Simulation summary

- HfGe<sub>2</sub>BiO<sub>8</sub> [I-4m2, no. 119]: DFT (LDA) density of states within about 0.4 eV of the Fermi level 0.142 states/eV per atom
- C15 LuRh<sub>2</sub>, point defect N<sub>i</sub><sup>0</sup>, 24-atom supercell: r²SCAN+SOC density of states within about 0.4 eV of the Fermi level 0.688 states/eV per atom
- V<sub>6</sub>WGe [Amm2, no. 38], point defect Ge<sub>V</sub><sup>0</sup> (site 3 of 4), 32-atom supercell: hybrid DFT (HSE06) density of states within about 0.4 eV of the Fermi level 0.669 states/eV per atom
- GeSi12C [R3m], In substituting for Ge, 1 in 4: DFT-PBEsol density of states within about 0.4 eV of the Fermi level 0.099 states/eV per atom
- PtPd<sub>3</sub>Ni<sub>4</sub> [C2/m, no. 12], point defect Au<sub>Pd</sub> (next to 8 Ni and 4 Pd), sublattice concentration 1/12: DFT (r2SCAN) (remark: doubtful: the cells may be in different spin or electronic states, so their differences needn't come from the stated change) density of states within about 0.4 eV of the Fermi level 0.954 states/eV per atom, spin polarisation near the Fermi level -65.82 %
- Ir4Zn3Si [I4/mmm]: SOGGA density of states within about 0.4 eV of the Fermi level 0.330 states/eV per atom
- Zr4CoNi [I422], neutral Ni vacancy, 24-atom cell: hybrid DFT (HSE06) density of states within about 0.4 eV of the Fermi level 0.903 states/eV per atom
- Ta<sub>4</sub>CrRh [P2/m, no. 10]: OFR2 density of states within about 0.4 eV of the Fermi level 0.647 states/eV per atom